Task: estimate the LDA result for tetragonal GaN₄Sc₂Y in I4/mmm (remark: doubtful: it includes the strain energy of another functional's geometry).
Answer: formation energy -1.71 eV per atom

Task: estimate the PET-MAD-S 1.6 (machine-learned potential) result for hexagonal As₂PbSn in P-6m2.
Answer: formation energy 0.13 eV per atom

Task: estimate the rev-vdW-DF2 result for trigonal Se₂TaTe₂W in P3m1.
Answer: formation energy -0.40 eV per atom

Q: What does PBE give for NiAu2Sn in F-43m?
A: The formation energy is 0.03 eV per atom.

Q: What does PET-MAD-S 1.6 (machine-learned potential) give for orthorhombic ordered Sc₀.₈₇₅In₀.₁₂₅N in Cmmm?
A: The formation energy is -1.94 eV per atom.

Q: What does PBE give for hexagonal BSn₂Zr₆ in P-62m?
A: The formation energy is -0.49 eV per atom.

Q: What does AM05 give for tetragonal NO₂RuSr in P4/mmm (remark: doubtful)?
A: The formation energy is -1.36 eV per atom.

Q: What does PBE give for rhombohedral ordered In₀.₅Ga₀.₅P₀.₅As₀.₅ in R3m?
A: The formation energy is -0.25 eV per atom.

Task: estimate the r²SCAN result for trigonal C₅NbSi₄ in P3m1.
Answer: formation energy -0.16 eV per atom

Q: What does PBE give for Li4InGe in P-6m2?
A: The formation energy is -0.25 eV per atom.

Task: estimate the r²SCAN+rVV10 result for GeBiSbTe4 in I-4m2 (remark: doubtful: it includes the strain energy of another functional's geometry).
Answer: formation energy -0.02 eV per atom

Task: estimate the PET-MAD-S 1.6 (machine-learned potential) result for rhombohedral BGe₂Nb in R3m.
Answer: formation energy 0.24 eV per atom

Q: What does PET-OMat-S+D3(BJ) (machine-learned potential) give for tetragonal AlCl₄Li in P-4m2?
A: The formation energy is -1.60 eV per atom.

Q: What does optB88-vdW give for tetragonal CoFe₃NiPt in P4mm (remark: doubtful: it includes the strain energy of another functional's geometry)?
A: The formation energy is -0.01 eV per atom.

Q: What does LDA give for rhombohedral Al₂LaO₆Sb in R32 (remark: doubtful: it includes the strain energy of another functional's geometry)?
A: The formation energy is -2.91 eV per atom.

Q: What does r²SCAN give for trigonal AlB₂P₃ in P3m1 (remark: doubtful: it includes the strain energy of another functional's geometry)?
A: The formation energy is -0.31 eV per atom.

Q: What does PW91 give for tetragonal CuIn₈Mn₂Ni in P422 (remark: doubtful: it includes the strain energy of another functional's geometry)?
A: The formation energy is 0.04 eV per atom.

Q: What does r²SCAN+rVV10 give for HfSi5C6 in P3m1?
A: The formation energy is -0.25 eV per atom.

Task: estimate the PET-OMat-S (machine-learned potential) result for Zr3Si3N8 in R-3m.
Answer: formation energy -1.00 eV per atom

Task: estimate the r²SCAN result for La3Ni2 in R-3.
Answer: formation energy -0.23 eV per atom

Experiment gives RuAl (Pm-3m) a formation enthalpy of -120 kJ/mol, or -0.64 eV/atom.
Task: estimate the PET-OMat-S (machine-learned potential) result for RuAl in P213.
Answer: formation energy -0.46 eV per atom

Q: What does MACE-MPA-0 (machine-learned potential) give for tetragonal GeNbSe₈SiY in I-4m2?
A: The formation energy is -0.56 eV per atom.

Task: estimate the PET-OMAD-S (machine-learned potential) result for orthorhombic CSeSnZn in I2₁2₁2₁.
Answer: formation energy 0.27 eV per atom

Task: estimate the PET-OMat-S (machine-learned potential) result for rhombohedral Hf₃N₈Si₃ in R3.
Answer: formation energy -1.21 eV per atom